## the reaction CF3C(O)CC(CF3)O* → CF2C(O)CC(CF3)O* + F* on Ir(211)
rev-vdW-DF2 results
C–F distance in the transition state, breaking bond: 1.89 Å
magnitude of the TS imaginary frequency with the slab atoms held fixed: 358 1/cm
net atomic Bader charges summed over the adsorbate in the transition state: -1.11 e
change in forward activation energy on including zero-point energy: -0.06 eV

## the reaction CF3* → CF2* + F* on Rh(211)
rev-vdW-DF2 results
C–F distance in the transition state, breaking bond: 1.90 Å
magnitude of the TS imaginary frequency with the slab atoms held fixed: 276 1/cm
net atomic Bader charges summed over the adsorbate in the transition state: -0.49 e
change in forward activation energy on including zero-point energy: -0.03 eV